Simulation summary

r2SCAN+rVV10 predicts that KScSe2 [R-3m] has a mass per unit volume of 3.91 g/cc, an energy relative to competing phases of -141 meV/atom and a cohesive energy of 4.53 eV/atom.
r2SCAN+rVV10 predicts that LaGaO3 [Imma] has a mass per unit volume of 7.29 g/cc and a cohesive energy of 6.21 eV/atom. As measured, LaGaO3 (perovskite, Pnma) has a density of 7.208 g/cm³ (from unit-cell volume).
r2SCAN+rVV10 predicts that Cr₂MnO₈ [P3̄] has a mass per unit volume of 3.37 g/cc and a cohesive energy of 4.83 eV/atom.
r2SCAN meta-GGA gives RuNaCs₃H₆ [R3̄m] a mass per unit volume of 3.43 g/cc, an energy relative to competing phases of 63 meV/atom, a cohesive energy of 2.36 eV/atom and a DOS at the Fermi level of 0.07 per eV per atom.